First-principles data

Ga4PAsSb2 (space group I-4) by evGW@r²SCAN → theoretical largest E_g near the Fermi energy 1.402 eV, theoretical energy gap between occupied and unoccupied states 1.402 eV